First-principles data

* amorphous In-Zn oxide (In:Zn = 1:3), Zn atom (bonded to 3 O; to 4 O without the defect; 1.78 Å from the defect) at an O vacancy (charge 0; the missing O was bonded to 1 In and 3 Zn; nearest metals Zn at 1.8 Å, Zn at 1.8 Å, Zn at 1.8 Å, In at 2.2 Å and Zn at 3.1 Å): LAK on r2SCAN geometries (remark: such values missed their lab check; a learned potential made the glass; includes a lasting rearrangement of the glass) ⁶⁷Zn C_Q 15.5 MHz
* interstitial O in amorphous In-Ga-Zn-O with an In:Ga:Zn atomic ratio of 1:3:2, at a site where it rests at charge 0 as a peroxide ion, with O bonded to Ga at 1.96 Å, Zn at 2.13 Å, and O bonded to Ga at 1.94 Å, Ga at 2.19 Å, Fermi level at the conduction band minimum, against ½O2: DD-PBE0 (remark: a learned potential made the glass; not checked against measurements, and a related check on crystals missed; a single hole may be bound too weakly; one site in one model) formation energy in charge state -1 -0.34 eV
* isolated slab with 6 metal-atom layers built from bulk P42/nmc ZrO2 in the (101) orientation, indexed on a 3.6 × 3.6 × 5.2 Å cell, bare, doped with 1 Si for Zr per 45 Å² cell, dopants in the second cation layer: LDA on r2SCAN+rVV10 geometries (remark: the same calculation in r2SCAN+rVV10 missed its lab check) energy of segregation from the middle of the slab (negative if exothermic) -0.090 eV per Si
* dissociation of Al(N(CH3)2)F* into AlF* and N(CH3)2* on Al/Rh-terminated RhAl(110): harmonic transition-state theory on rev-vdW-DF2 (remark: this method missed its lab check on barriers) log10 of the forward rate constant in s⁻¹ at 200 °C 5.9, log10 of the forward rate constant in s⁻¹ at 300 °C 7.0, log10 of the forward rate constant in s⁻¹ at 400 °C 7.9, log10 k_b (s⁻¹ per site, unit coverages) at 300 °C 10.6
* C-substituted Pca2₁ Hf0.5Zr0.5O2, 12.5% of cation sites, stress-free, one Hf14Zr14C4O64 SQS, monodomain, 1 = long axis, 3 = polarization direction with fluorite as the nonpolar reference: r2SCAN (remark: not checked against measurements; uncertain, as one strain is very soft) piezoelectric strain constant d31 -0.4 pm/V, piezoelectric strain constant d32 -3.9 pm/V, piezoelectric strain constant d15 -2.6 pm/V, piezoelectric strain constant d24 7.5 pm/V
* CaZn2Si2 (space group I4/mmm), r2SCAN structure: LAK specific Sharvin conductance, (001) plane 0.218 ×10¹⁵ S/m², specific Sharvin conductance, (100) plane 0.284 ×10¹⁵ S/m², specific Sharvin conductance, (110) plane 0.273 ×10¹⁵ S/m², specific Sharvin conductance, (101) plane 0.281 ×10¹⁵ S/m², specific Sharvin conductance, (111) plane 0.273 ×10¹⁵ S/m²
* silicon-I, Ge_Si–C_i pair, charge +1, Cs symmetry, local vibrational mode: the 2nd highest of 2: r2SCAN ω_harm 861 cm-1, harmonic frequency calculated in the 64-atom host supercell with one k-point 868 cm-1, harmonic wavenumber ν̃ with the defect's carbon-12 atom replaced by carbon-13 834 cm-1
* hydroxylated α-cristobalite SiO2(101) (4.9 single silanols/nm²), reaction O-[C3H9Si]* + Ru(EtCp)2 → O-Ru(EtCp)* + [C3H9Si]EtCp (Ru(EtCp)2 = bis(ethylcyclopentadienyl)ruthenium) at a full inhibitor layer of (dimethylamino)trimethylsilane (bound by SiMe3(NMe2) + H* → SiC3H9* + C2H7N; 2.5 per nm²), less one molecule per cell,, at a gas pressure of 10 Pa, in a 1.63 nm² simulation cell: transition-state theory on ωB97M-V//r2SCAN+rVV10 (remark: not checked against measurements; a higher saddle may lie on the way; from a constrained structure, not a true saddle; with estimated vibrations) log10 k_fwd (k_fwd in s⁻¹, adsorbed reactant) at 250 °C -26.5
* α-Al2O3 (space group R-3c), interstitial Ta: G0W0 from r2SCAN + r2SCAN relaxation energies (remark: a lower state may be missing; spin-orbit coupling matters here, and is left out; less sure for a partly filled d or f shell; a charge may not be stable; the host's gap may be too narrow; not converged with the cell's size; not checked against measurements) transition level ε(2-/3-) measured from the VBM 8.83 eV
* substitutionally disordered FCC Cu0.917Si0.083: r2SCAN mean Bader charge on copper atoms -0.01 e, mean Bader charge on silicon atoms 0.09 e
* amorphous multicomponent oxide with In, Ga and Zn cations in a mole ratio of 4:1:1, O atom (of a hydroxyl; neighbours Ga at 1.91 Å (which has 4 O), In at 2.24 Å (6 O); H at 0.969 Å; 0.97 Å from the defect) at interstitial H (charge -1; as a hydroxyl; nearest metals Ga at 2.4 Å, In at 2.6 Å, In at 2.7 Å, In at 2.8 Å and In at 3.2 Å): HSE06 ΔSCF on r2SCAN geometries (remark: a learned potential made the glass; metals trap two of the electrons, and in HSE06 such forms are almost never as stable as charge +1; includes a lasting rearrangement of the glass; without the cell's charged background, about 0.2 eV higher per unit of positive charge) ΔE_B(O 1s) with respect to the pristine-film O average 1.67 eV
* pristine W(110), inhibitor layer of 1,2,4-triazole (bound by triazole → C2H3N3*), 1.48 nm² surface unit cell: r2SCAN+rVV10 (remark: this method missed its lab check on layers' densities and losses; sensitive to the site) reaction energy per molecule for raising the grafting density from 0 to 0.7 nm⁻² -5.58 eV, reaction energy per molecule for raising the grafting density from 0.7 to 1.3 nm⁻² -5.10 eV, reaction energy per molecule for raising the grafting density from 1.3 to 2 nm⁻² -4.86 eV, reaction energy per molecule for raising the grafting density from 2 to 2.7 nm⁻² -4.28 eV, reaction energy per molecule for raising the grafting density from 2.7 to 3.4 nm⁻² -3.01 eV
* tetragonal (P42/nmc) ZrO2 with Ba on 3.12% of the cation sites and Ta on 6.25% of the cation sites, stress-free, one quasi-random Zr29Ta2BaO64 cell: HSE06 (remark: not checked against measurements; the tetragonal cell is distorted, and is tetragonal only on average) orientationally averaged ε_∞ 4.63
* pair of neutral Co and La atoms in vacuum, state: lowest found, energy reference: free atoms: scalar-relativistic CCSD(T) (remark: not checked against measurements) interatomic potential at 0.45 Å 3046.9 eV, interatomic potential at 0.5 Å 2168.6 eV, interatomic potential at 0.6 Å 1178.9 eV, interatomic potential at 0.7 Å 684.6 eV, interatomic potential at 0.8 Å 401.6 eV, interatomic potential at 0.9 Å 233.8 eV
* amorphous multicomponent oxide with In, Ga and Zn cations in a mole ratio of 2:1:1, O atom (bonded to 2 In, 1 Ga and 1 Zn at 1.91 to 2.53 Å), quenched sample no. 1, free of defects: LAK on r2SCAN geometries (remark: such values missed their lab check; a learned potential made the glass) C_Q (e²qQ/h) of ¹⁷O 4.18 MHz
* amorphous multicomponent oxide with In, Ga and Zn cations in a mole ratio of 1:1:2, Zn atom (bonded to 4 O at 1.89 to 2.04 Å), quenched sample no. 6, free of defects: HSE06 on r2SCAN geometries (remark: such values missed their lab check; a learned potential made the glass) ⁶⁷Zn C_Q 22.6 MHz